| crystal | space group | system | theory | remark | result | observed |
|---|---|---|---|---|---|---|
| orthorhombic PtNi<sub>2</sub>GeSi<sub>2</sub> | Pmm2, orthorhombic | under an applied pressure of 4 GPa | PBEsol | - | longest center-to-vertex distance in the Si coordination polyhedron 2.772 Å; volume change -2.191 % | - |
| monoclinic Mg<sub>6</sub>O<sub>5</sub>S | P2/m, monoclinic | uniaxial [010] strain of -0.75% | PBEsol | doubtful | directional harmonic mean hole mass ⟨1/m<sub>h</sub>*⟩⁻¹ 0.541 m0 | - |
| Hf<sub>2</sub>TiS<sub>3</sub>Se<sub>3</sub> | - | 2D sheet, +2% in-plane biaxial strain | PBE | without LO-TO splitting | highest Γ-point phonon frequency 302 cm-1 | - |
| CdI2-type VTe<sub>2</sub> | - | - | LDA | - | magnetic moment 0.19 μB per atom | - |
| cubic ordered Hf<sub>0.75</sub>Ti<sub>0.25</sub>N | Pm-3m, cubic | (111) plane strained biaxially by -1% | r2SCAN | - | a-axis length 4.442 Å; theoretical density 12.11 g/cc; average nearest-neighbor distance ⟨d<sub>NN</sub>⟩ 2.221 Å; minimum distance from Hf to its nearest neighbors 2.221 Å; longest center-to-vertex distance in the Hf coordination polyhedron 2.221 Å; ε<sub>zz</sub> (z normal to the (111) plane) 0.844 % | - |
| monoclinic SnPtS<sub>2</sub>Se<sub>2</sub> | P2/m, monoclinic | - | PBE+D3(BJ) | doubtful: the gap is so narrow that the bands may be inverted | electron effective mass m* 0.61 m0 | - |
| monoclinic ZnC<sub>2</sub>Se<sub>2</sub> | Pc, monoclinic | (010) plane strained biaxially by -1.2% | PBEsol | - | a-axis length 5.168 Å; lattice constant b 4.444 Å; c lattice constant 6.759 Å; theoretical density 5.540 g/cc; average nearest-neighbor distance ⟨d<sub>NN</sub>⟩ 1.814 Å; minimum distance from Zn to its nearest neighbors 2.130 Å | - |
| trigonal PbCdSSe | P3m1, trigonal | uniaxial [11-20] strain of +0.5% | LDA | - | calculated band gap E<sub>g</sub> 0.40 eV | - |
| cubic Mn | Fm-3m, cubic | under an applied pressure of 2 GPa | PBE | doubtful | a-axis length 3.500 Å; theoretical density 8.509 g/cc; average nearest-neighbor distance ⟨d<sub>NN</sub>⟩ 2.475 Å; minimum distance from Mn to its nearest neighbors 2.475 Å; longest center-to-vertex distance in the Mn coordination polyhedron 2.475 Å; volume change -0.685 % | Mn (complex cubic, I-43m) at ambient pressure: density 7300 kg/m³, or 7.3 g/cm³ (293 K) |
| monoclinic intermetallic Ag<sub>4</sub>CuInSn<sub>2</sub> | Pm, monoclinic | (010) plane strained biaxially by -3% | PET-OMat-S (machine-learned potential) | - | mean atomic volume 19.6 Å^3/atom | - |
| tetragonal LaOBiS<sub>2</sub> | - | uniaxial [110] strain of +1.5% | PET-MAD-S 1.6+D3(BJ) (machine-learned potential) | - | mean atomic volume 22.6 Å^3/atom | - |
| LiNbSe3 | C2/c | - | PBE | - | density of states within about 0.4 eV of the Fermi energy 0.290 states/eV per atom | - |
| trigonal Ta<sub>3</sub>Zr<sub>2</sub>CrN<sub>6</sub> (tantalum zirconium chromium nitride) | P3m1, trigonal | - | PBEsol | - | magnetic moment 0.20 μB per atom | - |
| monoclinic ZrPtSe<sub>4</sub> (zirconium platinum selenide) | P2/m, monoclinic | under an applied pressure of 2 GPa | LDA | - | density of states within about 0.2 eV of the Fermi energy 0.107 states/eV per atom | - |
| CsICl2 | R-3m | +3% shear strain between [0001] and [1-100] | PBE0@PBE | - | calculated direct band gap 4.375 eV | - |
| rhombohedral MgCrO<sub>2</sub> (magnesium chromium oxide) | R-3m, rhombohedral | - | LDA | not the ground state | magnetic moment 0.54 μB per atom | - |
| hexagonal intermetallic AgCu<sub>2</sub>Al | P-6m2, hexagonal | - | PET-OMat-S (machine-learned potential) | - | K<sub>0</sub> 109 GPa | - |
| tetragonal Ba<sub>3</sub>Sn<sub>2</sub>TiO<sub>9</sub> (barium tin titanium oxide) | P4/mmm, tetragonal | biaxially strained by +1.6% in the (100) plane, cell otherwise fixed | r2SCAN | - | electron effective mass m* 0.25 m0 | - |
| trigonal intermetallic AuCuSn<sub>2</sub> | P3m1, trigonal | uniaxial [0001] strain of -1% | r2SCAN | doubtful | energy relative to the unstrained structure 1.042 meV/atom | - |
| tetragonal ordered Cd<sub>0.5</sub>Hg<sub>0.5</sub>I<sub>2</sub> | P-4m2, tetragonal | - | PBE+D3 | - | directional harmonic mean hole mass ⟨1/m<sub>h</sub>*⟩⁻¹ 0.624 m0 | - |
| tetragonal ordered Sr<sub>0.5</sub>Ca<sub>0.5</sub>HfO<sub>3</sub> | I-42m, tetragonal | - | r2SCAN | - | a-axis length 5.663 Å; c lattice constant 8.228 Å; theoretical density 7.308 g/cc; average nearest-neighbor distance ⟨d<sub>NN</sub>⟩ 2.159 Å | - |
| trigonal CdZnAsCl | P3m1, trigonal | - | optB88-vdW | - | formation enthalpy -0.53 eV/atom | - |
| wurtzite CdS | - | - | PBE | doubtful | static dielectric constant 10.1 | static permittivity 9.5 (single crystal, surface-wave substrate) |
| trigonal LiNiOS | P3m1, trigonal | - | r2SCAN | doubtful: it includes the strain energy of another functional's geometry | formation enthalpy -0.99 eV/atom | - |